{"compound": "Ti2Al3", "space_group": "P4/m", "system": "(110) surface, 8.9 Å film", "method": "r²SCAN", "average nearest-neighbour interatomic distance [Å]": 2.725, "distance between the top and bottom atomic planes of the slab [Å]": 7.911, "min. internuclear distance [Å]": 2.667}